DFT results

PET-OMat-S (machine-learned potential) run on Sn4C3Ge (space group P-4m2) finished: isotropic shear modulus μ (Hill approximation) = 42.72 GPa, E_Hill = 109.7 GPa, elastic stiffness c11 = 140.8 GPa, elastic stiffness c12 = 48.81 GPa, elastic stiffness c13 = 67.17 GPa, elastic stiffness c33 = 116.4 GPa
DFT-PBE run on Mg7 N6 Si1 (space group Ibam, orthorhombic), (001)-plane biaxial strain: -0.8% finished: maximum distance from N to its first-shell neighbors = 2.227 angstrom, strain perpendicular to the (001) plane = 0.801 %